Nb2W3 in #139 by r2SCAN → mass per unit volume 14.70 g/cm³, E_compound − E_competing phases 6 meV atom⁻¹, density of states at the Fermi energy 0.47 per eV per atom
Ga2Al4O9 in P-3c1 by r2SCAN → mass per unit volume 4.88 g/cm³, E_compound − E_competing phases 14 meV atom⁻¹, cohesive energy E_c 5.91 eV per atom
MgCd2Se2S in #36 by r²SCAN+rVV10 → mass per unit volume 4.61 g/cm³, E_compound − E_competing phases 42 meV atom⁻¹, cohesive energy E_c 3.17 eV per atom
Pt5Si2 in #15 by r2SCAN → mass per unit volume 16.19 g/cm³, E_compound − E_competing phases 143 meV atom⁻¹, cohesive energy E_c 5.94 eV per atom, density of states at the Fermi energy 0.33 per eV per atom
LiTaPd6 in #123 by r2SCAN → mass per unit volume 11.55 g/cm³, E_compound − E_competing phases 21 meV atom⁻¹, cohesive energy E_c 4.68 eV per atom, density of states at the Fermi energy 0.62 per eV per atom
Pt32N in #221, ISPIN = 1 by r2SCAN → mass per unit volume 20.81 g/cm³, cohesive energy E_c 5.54 eV per atom, density of states at the Fermi energy 1.626 per eV per atom
ordered Ba0.5Ca0.5O in #141 by r2SCAN → mass per unit volume 4.93 g/cm³, E_compound − E_competing phases 117 meV atom⁻¹, cohesive energy E_c 5.32 eV per atom
Al15RhGe16O48 in #149 by r2SCAN → mass per unit volume 4.31 g/cm³, E_compound − E_competing phases 61 meV atom⁻¹, cohesive energy E_c 5.60 eV per atom